Calculated properties

## LaBiFe2O6 (space group P4/mmm)
DFT (PBEsol) results
formation energy: -1.8 eV atom⁻¹